Computed values

Calculations on the (013) surface of YScMn3FeGe4 (Pmm2) with r2SCAN meta-GGA yield a surface formation energy of 1.0 J m-2.
Calculations on the (130) surface of Ta3GaC (Cmcm) with r2SCAN meta-GGA yield a surface formation energy of 2.2 J m-2.
With r2SCAN meta-GGA, we obtain for the (2 3 0) Li₃VO₄ surface (Pmn2₁) a surface formation energy of 0.6 J m-2.
Calculations on the (0 2 1) Be₁₅CoO₁₆ surface (Cm) with r2SCAN meta-GGA yield a surface formation energy of 1.4 J m-2.
With r2SCAN meta-GGA, we obtain for the (1 0 0) Gd₃Ni₆Si₂ surface (Im-3m) a surface formation energy of 1.6 J m-2.
Calculations on the (0001) LiNi₅Si₃ surface (P6₃/mcm) (no spin) with r2SCAN meta-GGA (remark: perhaps lowered by a distortion) yield a surface formation energy of 1.5 J m-2.
With r2SCAN meta-GGA, we obtain for the (1 0 0) HgPb₂₆ surface (Fm-3m) a surface formation energy of 0.3 J m-2.
With r2SCAN meta-GGA, we obtain for the (1 3 1) NaBi₅Ta₄O₁₈ surface (Cm) a surface formation energy of 0.9 J m-2.
With r2SCAN meta-GGA, we obtain for the (1 0 -2) wurtzite-kesterite Ag₂ZnSiS₄ surface a surface formation energy of 0.5 J m-2.
Calculations on the (2 1 0) La₄Ge₅Si₂ surface (P2/m) with r2SCAN meta-GGA yield a surface formation energy of 0.8 J m-2.
Calculations on the (2 2 1) Ni₃RhSi₈ surface (Pm-3m) (no spin) with r2SCAN meta-GGA yield a surface formation energy of 1.3 J m-2.
Calculations on the (1 1 1) ScAsS surface (P4/nmm) with r2SCAN+rVV10 yield a surface formation energy of 0.8 J m-2.
Calculations on the (1 0 2) FeRh₄Si₂ surface (Pnma) with r2SCAN meta-GGA yield a surface formation energy of 2.2 J m-2.
Calculations on the (2 2 1) HfRh₃B surface (Pm-3m) with DFT (PBEsol) yield a surface formation energy of 2.6 J m-2.
Calculations on the (2 1 1) Th₂Al surface (I4/mcm) with r2SCAN meta-GGA yield a surface formation energy of 1.2 J m-2.
With r2SCAN+rVV10, we obtain for the (1 1 0) Hf₃Ni₃Sb₄ surface (I-43d) (another cut, no spin) (remark: may be polar) a surface formation energy of 1.7 J m-2.
With r2SCAN+rVV10, we obtain for the (11-21) HfTi₃ surface (P6/mmm) a surface formation energy of 2.3 J m-2.
With r2SCAN+rVV10, we obtain for the (01-12) surface of Rb3CuSe2 (R-3c) a surface formation energy of 0.3 J m-2.
Calculations on the (0 0 1) Mg₇Tl₅ surface (C2/m) with r2SCAN+rVV10 yield a surface formation energy of 0.6 J m-2.
With r2SCAN meta-GGA, we obtain for the (1 0 2) Nb₃₆IrSi₂₃ surface (Pmm2) a surface formation energy of 2.4 J m-2.
Calculations on the (101) surface of La3ZnO (Imma) with r2SCAN meta-GGA yield a surface formation energy of 0.9 J m-2.
With r2SCAN meta-GGA, we obtain for the (1 0 0) AgCdSb surface (F-43m) a surface formation energy of 0.4 J m-2.
Calculations on the (2 3 1) V₂Cr₃Si₃ surface (Ibam) with r2SCAN meta-GGA yield a surface formation energy of 2.1 J m-2.
With r2SCAN meta-GGA, we obtain for the (1 0 2) chalcopyrite CuGaTe₂ surface a surface formation energy of 0.4 J m-2.